| compound | symmetry | case | functional | remark | result | lab value |
|---|---|---|---|---|---|---|
| Sn2Si2CGe3 | Cmm2, no. 35 | P atom occupying a C lattice site (PC) (next to 4 Sn), dopant: P, 16.7% | HISS | - | D(E) averaged from about 0.4 eV below to about 0.4 eV above EF 0.071 states/eV per atom | - |
| Ca3Ni2Ga3 | P21/m | Sc substituting for Ca (9-fold site), 1 in 12 | BEEF-vdW | doubtful: it includes the strain energy of another functional's geometry | substitution energy E_sub -0.08 eV | - |
| MgSe2 | C2/m, no. 12 | (100) face, 9.2 Å thick layer | PBEsol | - | mean distance to the closest neighbouring atom 2.519 Å; distance between the top and bottom atomic planes of the slab 7.071 Å; separation of the closest pair of atoms 2.418 Å | - |
| Sr4P2ClBr | P2/m, no. 10 | neutral vacant P site (VP) (site 2 of 2), 32-atom supercell | HSE06 | doubtful | net μ_spin per cell 0.500 Bohr magnetons; maximum spin magnetic moment on a single atom 0.016 Bohr magnetons | - |
| Rb2LiLuCl6 | Fm-3m, no. 225 | Se atom occupying a Cl lattice site (SeCl), dopant: Se, 16.7% | HSE06 | - | net μ_spin per cell 1 Bohr magnetons; maximum spin magnetic moment on a single atom 0.521 Bohr magnetons | - |
| RbSrCl3 | Pnma, no. 62 | (001) face, 3.8 Å thick layer | r2SCAN+SOC | doubtful: it includes the strain energy of another functional's geometry | surface energy γ 0.29 J/m^2 | - |
| α-ZrNCl | Pmmn, no. 59 | two-dimensional crystal, 1L | r2SCAN+D3(BJ) | - | E_vac − E_CBM 4.49 eV | - |
| Ta3MoN4 | P2/m, no. 10 | (110) face, 12.5 Å thick layer | PBEsol | - | computed bandgap 0.00 eV | - |
| BaCaSnP2 | Cmc21, no. 36 | - | r2SCAN | doubtful | conduction-band effective mass 0.34 m_e | - |
| InGa3Al2As6 | Pm, no. 6 | neutral vacant Al site (VAl) (site 1 of 2), 48-atom supercell | HSE06 | - | computed largest eigenvalue gap in the neighborhood of the Fermi level 1.087 eV; computed gap between the highest occupied and lowest unoccupied levels 0.000 eV | - |
| Cr4Ru8BeSn3 | Pm-3m, no. 221 | - | MACE-MPA-0 (machine-learned potential) | not the ground state | ΔHf -0.02 eV/atom | - |
| HfSnPtSe6 | - | neutral Se on the Pt site (SePt) in a sheet, 36-atom supercell | rev-vdW-DF2 | - | ionisation energy 6.02 eV | - |
| VCr2Pt8 | Immm | (001) surface, 17.3 Å film | vdW-DF2 | - | D(E) averaged from about 0.2 eV below to about 0.2 eV above EF 0.837 states/eV per atom; spin polarization near the Fermi level 28.04 %; maximum spin magnetic moment on a single atom 2.945 Bohr magnetons | - |
| VMnFeGa | F-43m, no. 216 | (110) face, 8.0 Å thick layer | PBEsol | doubtful | D(E) averaged from about 0.2 eV below to about 0.2 eV above EF 0.799 states/eV per atom; spin polarization near the Fermi level -37.09 %; maximum spin magnetic moment on a single atom 2.709 Bohr magnetons | - |
| CdSnWO6 | P42nm, no. 102 | (100) face, 4.8 Å thick layer | r2SCAN | - | E_vac − E_CBM 4.50 eV | - |
| Ti3VC2P2 | P3m1, no. 156 | neutral vanadium on the Ti site (site 3 of 3), 32-atom supercell | r2SCAN+D3(BJ) | - | D(E) averaged from about 0.4 eV below to about 0.4 eV above EF 0.411 states/eV per atom | - |
| TiSi2NbC4 | P3m1 | neutral C vacancy (next to 1 Si and 3 Ti), 32-atom cell | r2SCAN | - | avg. 1NN radial relaxation around the defect (+ outward, − inward) 0.115 Å; max. displacement of host atoms 0.544 Å | - |
| VSnO4 | I41md | - | BEEF-vdW | doubtful: it includes the strain energy of another functional's geometry | ΔHf -1.95 eV/atom | - |
| BaIrNiAs2 | I-4m2, no. 119 | (100) face, 6.0 Å thick layer | PBEsol | - | surface energy γ 0.91 J/m^2 | - |
| Ge2STe | Pmc21, no. 26 | Ga atom occupying a Ge lattice site (GaGe) (next to 1 S), 1 out of 16 | r2SCAN+rVV10 | - | substitution energy E_sub -0.02 eV | - |
| C14 TaCo2 | P63/mmc | As substituting for Co (site 2 of 2), 1 in 24 | HSE06 | doubtful: it includes the strain energy of another functional's geometry | substitution energy E_sub -1.65 eV | - |
| LuMoO4 | C2/c | La substituting for Lu, 1 in 4 | PBEsol | - | substitution energy E_sub 0.29 eV | - |
| hcp Sn | - | (10-11) face, 10.2 Å thick layer | MS-PBEl | - | workfunction 4.11 eV | Sn (β, I41/amd): work function 4.5 eV (outgassed surface, photoelectric threshold) |
| Mg3ZrCu8 | P3m1, no. 156 | Fe atom occupying a Cu lattice site (FeCu) (site 1 of 4), 1 out of 24 | r2SCAN | - | substitution energy E_sub 0.81 eV | - |